crystal & space group & case & theory & remark & result & observed \\
\hline
BeCdGe$_{2}$P$_{4}$ & #82 & - & DFT (r2SCAN) & - & lattice constant a 5.443 Å; lattice constant c 10.74 Å; density 4.077 g/cm³; mean distance to the nearest neighbour 2.284 Å & - \\
Mg$_{4}$GeSe$_{5}$ & #87 & - & DFT-PBEsol & without LO-TO splitting & highest zone-center phonon frequency 235 cm⁻¹ & - \\
K2PdO3 & C2/m & - & hybrid DFT (HSE06) & - & calculated band gap 2.2 eV & - \\
ordered Sn$_{0.125}$Ge$_{0.625}$Si$_{0.25}$ & #35 & - & HSE03 & - & volume 24 Å³ per atom & - \\
ordered HgS$_{0.25}$Se$_{0.25}$Te$_{0.5}$ & #121 & -1.2% uniaxial strain along [110] & PET-OMat-S+D3(BJ) (machine-learned potential) & - & volume 31 Å³ per atom & - \\
Ag$_{2}$SOH$_{2}$ & #31 & - & DFT-PBEsol & doubtful & mean electron effective mass 1.22 electron masses & - \\
WC-type MoP & - & -3% biaxial strain in the (11-20) plane & DFT (r2SCAN) & - & lattice constant a 3.186 Å; lattice constant c 3.084 Å; density 7.566 g/cm³; mean distance to the nearest neighbour 2.404 Å; shortest distance from P to its first shell of neighbours 2.404 Å; longest distance from P to its first shell of neighbours 2.429 Å & unstrained MoP (WC type, P-6m2): a = 3.23, c = 3.2 Å; unstrained MoP (hexagonal, P-6m2): density 7.34 g/cm³ (298 K) \\
Cu$_{2}$SnS$_{3}$ & #44 & +1% biaxial strain in the (001) plane & DFT (r2SCAN) & - & density of states within about 0.2 eV of the Fermi level 0.046 states/eV per atom; energy relative to the unstrained cell 1.011 meV/atom; mean in-plane stress, positive in tension 0.808 GPa & - \\